Simulation summary

With rev-vdW-DF2, we obtain for atomic Co adsorbed on Co/Si-terminated CoSi2(110) a q_ads (Bader) of -0.25 e, a work function shift on adsorption at 1 adsorbate per 1.21 nm² of 0.02 eV and a maximum harmonic vibrational wavenumber of the adsorbate of 218 1/cm. Calculations on CH2CHCH2 adsorbed on the Al/Co-terminated CoAl(110) surface with rev-vdW-DF2 yield a q_ads (Bader) of -0.50 e, a work function shift on adsorption at 1 adsorbate per 0.91 nm² of -0.48 eV and a maximum harmonic vibrational wavenumber of the adsorbate of 3059 1/cm. With rev-vdW-DF2, we obtain for CH3O adsorbed on Al-terminated RuAl(100) a q_ads (Bader) of -0.95 e, a work function shift on adsorption at 1 adsorbate per 1.07 nm² of -0.12 eV and a maximum harmonic vibrational wavenumber of the adsorbate of 2993 1/cm. Calculations on CHCHCHCHCH_ads on ruthenium (10-11) with rev-vdW-DF2 yield a q_ads (Bader) of -0.93 e, a work function shift on adsorption at 1 adsorbate per 0.93 nm² of -0.77 eV and a maximum harmonic vibrational wavenumber of the adsorbate of 3006 1/cm. With rev-vdW-DF2, we obtain for CH3CH2CHC_ads on iridium (111) a q_ads (Bader) of -0.27 e, a work function shift on adsorption at 1 adsorbate per 1.03 nm² of -0.67 eV and a maximum harmonic vibrational wavenumber of the adsorbate of 3018 1/cm. With r²SCAN+rVV10, we obtain for 2,4-dimethyl-1,3-pentadiene adsorbed on α-cristobalite SiO2(101) with 4.9 single silanols per nm² (coverage 0.61 per nm², intact) an adsorbate net charge from Bader analysis of 0.07 e and a VL shift upon adsorption of -0.20 eV. With rev-vdW-DF2, we obtain for SiH2I on the Si-terminated C49-TiSi2(021) surface (a < c < b) a q_ads (Bader) of -0.25 e, a work function shift on adsorption at 1 adsorbate per 1.36 nm² of -0.09 eV and a maximum harmonic vibrational wavenumber of the adsorbate of 2158 1/cm. Calculations on SiMe4 adsorbed on W(110), with half a layer of O in threefold hollows (2×1) (coverage 0.88 per nm², intact) with r²SCAN+rVV10 yield an adsorbate net charge from Bader analysis of -0.01 e and an adsorption-induced work function change of -0.27 eV. With r²SCAN+rVV10, we obtain for atomic oxygen on hydrogen-terminated germanium (100) (2×1) with one hydrogen per dimer atom (coverage 0.78 per nm²) (remark: at best metastable, as a reacted form is lower in r2SCAN+rVV10; a bond of the surface opens) an adsorbate net charge from Bader analysis of -1.25 e, a VL shift upon adsorption of 0.14 eV and a size of the Hirshfeld-partitioned spin moment on the adsorbed species of 0.00 Bohr magnetons. With rev-vdW-DF2, we obtain for the Mo2N(001) slab (β phase, Mo/N termination) with COH adsorbed a q_ads (Bader) of -1.02 e, a work function shift on adsorption at 1 adsorbate per 1.08 nm² of -0.09 eV and a maximum harmonic vibrational wavenumber of the adsorbate of 3500 1/cm. With rev-vdW-DF2, we obtain for cyclo-C(CHC)CCCHCH adsorbed on Rh(211) a q_ads (Bader) of -0.85 e, a work function shift on adsorption at 1 adsorbate per 1.07 nm² of -0.55 eV and a maximum harmonic vibrational wavenumber of the adsorbate of 3100 1/cm. With r²SCAN+rVV10, we obtain for AlMe2Cl adsorbed on fluorinated bixbyite In2O3(111), with 10.1 F per nm² (coverage 0.56 per nm², intact) (remark: one of several forms of this termination; a bond of the surface opens) an adsorbate net charge from Bader analysis of 0.21 e and a VL shift upon adsorption of -0.11 eV. Calculations on Si-terminated hexagonal MoSi2(10-11) with adsorbed CHCHCHCHC with rev-vdW-DF2 yield a q_ads (Bader) of -2.74 e, a work function shift on adsorption at 1 adsorbate per 1.07 nm² of -0.57 eV and a maximum harmonic vibrational wavenumber of the adsorbate of 3071 1/cm. Calculations on H2S on the 2×1 reconstructed Si(100) surface terminated by one F per dimer atom (coverage 0.85 per nm², intact) with r²SCAN+rVV10 yield an adsorbate net charge from Bader analysis of 0.07 e and a VL shift upon adsorption of -0.34 eV. Calculations on 1,2,4-triazole adsorbed on Mo(110), with half a layer of O in threefold hollows (2×1) (coverage 0.89 per nm², intact) with r²SCAN+rVV10 yield an adsorbate net charge from Bader analysis of 0.09 e and an adsorption-induced work function change of -0.59 eV. Calculations on cyclo[CCCHCHCHCHCHCH] adsorbed on Si-terminated IrSi(011) (axes b < a < c) with rev-vdW-DF2 yield a q_ads (Bader) of -1.38 e, a work function shift on adsorption at 1 adsorbate per 1.57 nm² of -0.36 eV and a maximum harmonic vibrational wavenumber of the adsorbate of 3050 1/cm. With rev-vdW-DF2, we obtain for NH2 adsorbed on Hf/N-terminated HfN(100) (remark: the program warned about an electronic state) a q_ads (Bader) of -0.66 e, a work function shift on adsorption at 1 adsorbate per 1.03 nm² of -0.04 eV and a maximum harmonic vibrational wavenumber of the adsorbate of 3413 1/cm. With r²SCAN+rVV10, we obtain for hexane adsorbed on hydroxylated α-Al2O3(0001), with 15.3 bridging OH per nm² (coverage 0.73 per nm², intact) an adsorbate net charge from Bader analysis of 0.00 e and a VL shift upon adsorption of -0.01 eV. Calculations on AlCl3 adsorbed on GaN(10-10), with one F on each top Ga and one H on each top N (coverage 1.01 per nm², intact) with r²SCAN+rVV10 (remark: at best metastable, as a reacted form is lower in r2SCAN+rVV10) yield an adsorbate net charge from Bader analysis of 0.07 e and a VL shift upon adsorption of 0.65 eV. With rev-vdW-DF2, we obtain for Ni(acac)2 adsorbed on Ni/Si-terminated NiSi(111) precovered with 2.6 H per nm² (1.54 nm² cell, acac: acetylacetonate) a q_ads (Bader) of -1.88 e, a work function change upon adsorption, ΔΦ of -0.75 eV and a maximum harmonic vibrational wavenumber of the adsorbate of 3103 1/cm. With r²SCAN+rVV10, we obtain for SiPh(OMe)3 adsorbed on bare α-MoO3(010) (coverage 0.77 per nm², intact) an adsorbate net charge from Bader analysis of 0.06 e and a VL shift upon adsorption of -0.13 eV. With r²SCAN+rVV10, we obtain for SiH3(NMe2) adsorbed on chlorinated rutile TiO2(110), with 2.6 terminal Cl and 2.6 bridging Cl per nm² (coverage 0.87 per nm², intact) (remark: at best metastable, as a reacted form is lower in r2SCAN+rVV10) an adsorbate net charge from Bader analysis of 0.12 e and a VL shift upon adsorption of -0.74 eV. With r²SCAN+rVV10, we obtain for HfCl4 adsorbed on bare β-Si3N4(10-10) (coverage 0.76 per nm², intact) (remark: partly dissociated, with a bond stretched by over 18%; at best metastable, as a reacted form is lower in r2SCAN+rVV10) an adsorbate net charge from Bader analysis of -0.12 e and a VL shift upon adsorption of -0.30 eV. Calculations on pyridine adsorbed on bare Ta(110) (coverage 0.81 per nm², intact) with r²SCAN+rVV10 yield an adsorbate net charge from Bader analysis of -1.95 e and an adsorption-induced work function change of -0.80 eV.